DFT results

According to r2SCAN+SOC, a neutral Cu vacancy (site 4 of 5) in ScZrCu10 [Pmmm] (24-atom cell) has an electronic density of states near the Fermi level (within about 0.4 eV) of 0.637 states/eV per atom.

According to PET-OMat-S (machine-learned potential), a platinum-on-iridium substitution (PtIr) in La<sub>2</sub>Ir<sub>2</sub>Ni [C2/m] (site fraction 1/12) has a substitutional energy of -0.8 eV.

At the HISS level, a (100)-oriented ScRhCuSi<sub>2</sub> surface [I-4m2] (7.7 Å slab) (remark: doubtful: it includes the strain energy of another functional's geometry) shows an E<sub>surf</sub> of 1.8 J m-2.

At the MACE-MPA-0 (machine-learned potential) level, a neutral cobalt antisite on the iron site (CoFe) (next to 6 Fe) in Nb<sub>3</sub>Fe<sub>7</sub>CoAl [P3m1] (36-atom simulation cell, with respect to the elemental phases) (remark: not the ground state) shows a defect formation enthalpy ΔH<sub>f</sub> of -0.1 eV.